Task: estimate the DFT (PBEsol) result for the (010) surface of Ge2N2O in Cmc21 (8.7 Å film).
Answer: computed minimum direct energy gap 1.789 eV

Q: What does DFT-LDA give for AlGaInN₃(001) in P2₁, #4 (film thickness 9.8 Å)?
A: The average nearest-neighbor distance is 1.887 angstrom, the slab thickness between the outermost nuclei is 8.370 angstrom and the shortest interatomic contact is 1.777 angstrom.

Task: estimate the PBE+D3(BJ) result for Cd3ZnTe2Se2 in Cmm2.
Answer: CBM effective mass 0.05 m₀

Task: estimate the DFT (PBEsol) result for Bh PtCo in P-6m2, #187.
Answer: ΔHf -0.02 eV atom⁻¹
When PtCo (P4/mmm) is measured, the formation enthalpy is -26.8 kJ/mol, or -0.139 eV/atom (ordered).